Formula	Symmetry	Case	Method	Remark	Result
the transition state of the gas-phase ligand exchange Pt(CH3)3Cp + SiH2Cl2 → Pt(CH3)2CpCl + SiH2ClCH3	-	singlet path	ωB97X-D3(BJ)	-	r(Si–C) for the bond being formed 1.89 Å; Mayer bond order of the incipient Si···C bond 1.01
CSi	#216	coherent (111) twin boundary, rotation twin, 3% tensile strain normal to the plane, including the work done against that constant stress	DFT-r2SCAN	not checked against measurements	planar fault energy -14.1 mJ/m²
amorphous InGaZnO$_4$ (a-InGaZnO$_4$)	-	O atom (bonded to 1 In and 2 Zn; 2.99 Å from the defect) at an O vacancy holding one H (charge +1; as H on metal; the missing O was bonded to 2 Ga and 2 Zn; nearest metals Zn at 1.7 Å, Ga at 1.7 Å, Ga at 2.3 Å, Zn at 2.6 Å and Zn at 3.6 Å)	DFT-r2SCAN	such values missed their lab check; a learned potential made the glass	electric quadrupole coupling constant C_Q of the O-17 nucleus 4.65 MHz; η$_Q$ 0.30
reaction MoF5* + SiCl3* → MoF4* + SiCl3F* on Si-terminated hexagonal MoSi2(10-11)	-	-	rev-vdW-DF2	this method missed its lab check; the surface itself rearranges; further bonds break past the saddle	transition-state energy relative to the separately adsorbed reactants 1.37 eV
bare W(110) surface	-	tetrakis(dimethylamido)hafnium adsorbed on a full inhibitor layer of HCOOH (bound by HCOOH → CHO2* + ½ H2; 7.4 per nm²), 1.48 nm² surface unit cell, gas-phase pressure of 10 Pa	transition-state theory on r2SCAN+rVV10	not checked against measurements; with estimated vibrations	log10(equilibrium coverage) of the molecularly adsorbed species at 250 °C, as a fraction of sites and with reactions neglected -7.1
amorphous In-Ga-Zn oxide (In:Ga:Zn = 3:1:2)	-	Ga atom (bonded to 4 O at 1.80 to 1.95 Å), defect-free, quenched sample 7	HSE06 on r2SCAN geometries	such values missed their lab check; a learned potential made the glass	⁷¹Ga quadrupolar coupling constant C_Q 23.4 MHz
gas-phase reaction Ta(NEt)Et3 → Ta(NEt)HEt2 + C2H4	-	-	ωB97M-V	-	absolute value of the TS imaginary frequency 122 cm-1; length of the C-H bond being cleaved at the first-order saddle point 1.920 Å; length of the Ta-C bond being cleaved at the first-order saddle point 2.494 Å; Ta-H distance of the forming bond at the TS 1.812 Å
TS of the protolysis TiBr$_4$(g) + (CH$_3$)$_3$CNH$_2$(g) → Ti((CH$_3$)$_3$CNH)Br$_3$(g) + HBr(g)	-	singlet PES	ωB97X-D3(BJ)	-	length of the breaking Ti–Br bond 3.39 Å; Mayer bond order of the breaking Ti–Br bond 0.23; length of the breaking H–N bond 1.39 Å; Mayer bond order of the breaking H–N bond 0.27; r(Ti–N) for the bond being formed 1.92 Å; Mayer bond order of the incipient Ti···N bond 0.96
reaction of adsorbed Mo(CH$_2$CHCH$_2$) with adsorbed H to give adsorbed Mo and adsorbed CH$_3$CHCH$_2$ on the (111) surface of molybdenum	-	-	optB88-vdW//rev-vdW-DF2	the same calculation in rev-vdW-DF2 missed its lab check; the saddle is only one stage's, and another may be higher; DFT didn't follow the whole path; the saddle is mainly another motion than the bond's breaking	transition-state energy relative to the separately adsorbed reactants 1.19 eV
water-induced Si–O bond scission in aqueous Si(OH)F$_2$-OSiH$_3$ (a molecular model of SiO$_2$)	-	pure water, 3 explicit water molecules added, via the associative pathway	LC-ωPBE-D3(BJ)/SMD//B3LYP-D4	this method missed its lab check	fourth transition-state free energy with respect to infinitely separated reactants (silicon–oxygen bond cleavage, 25 °C) 45.6 kJ mol⁻¹; ΔG(separated reactants → product complex) at 25 °C 18.9 kJ mol⁻¹
single gas-phase pair of neutral Ge and Ag atoms	-	lowest-energy state found, classical scattering from the repulsive branch, as a function of c.m. collision energy	scalar-relativistic LDA	not checked against measurements	σ$_{MT}$(E = 100 eV) 4.38 Å²; σ$_{MT}$(E = 300 eV) 2.85 Å²; σ$_{MT}$(E = 1000 eV) 1.55 Å²; σ$_{MT}$(E = 3000 eV) 0.825 Å²
polar orthorhombic (Pca21) Hf0.5Zr0.5O2 with Sc on 6.25% of the cation sites and compensating vacancies on 1.56% of the O sites	-	(111) film at -3% biaxial strain, one quasi-random Hf15Zr15Sc2O63 cell, uniform polarization reversal through the tetragonal structure	r2SCAN+rVV10	-	V‡ per cation site 32.85 Å^3; theoretical band gap E$_g$ (at the transition state) 4.26 eV